An O monovacancy adjacent to a W atom occupying a Hf lattice site in m-HfO2 (charge -2, spin 1, on the O site with 3 Hf at a mean 2.08 Å, about C1 symmetry, nucleus: Hf with 7 O at 2.04 to 2.25 Å, 3.83 Å from the atom with the most spin) was studied in HSE06 (remark: hardly checked against measurements for such a metal; the ground state is unsure; the isotropic part lacks core polarization), where its smallest-magnitude principal value of the ¹⁷⁷Hf hyperfine tensor equals 5.74 MHz, its intermediate-magnitude principal value of the ¹⁷⁷Hf hyperfine tensor equals 6.26 MHz and its hafnium-177 hyperfine interaction tensor eigenvalue farthest from zero equals 6.67 MHz.
An Y atom occupying a Zr lattice site adjacent to a F atom occupying an O lattice site in ordered Hf0.5Zr0.5O2 (Pc) (polar orthorhombic phase, Hf and Zr in alternate (001) planes, charge -1, spin 1/2, on the O site with 1 Hf and 2 Zr at a mean 2.11 Å, about C1 symmetry, nucleus: Hf with 7 O at 2.05 to 2.25 Å, 3.24 Å from the atom with the most spin) was studied in HSE06 (remark: hardly checked against measurements for such a metal; this charge is never the stable one; the isotropic part lacks core polarization), where its smallest-magnitude principal value of the ¹⁷⁷Hf hyperfine tensor equals -3.14 MHz, its intermediate-magnitude principal value of the ¹⁷⁷Hf hyperfine tensor equals -9.44 MHz and its hafnium-177 hyperfine interaction tensor eigenvalue farthest from zero equals -11.4 MHz.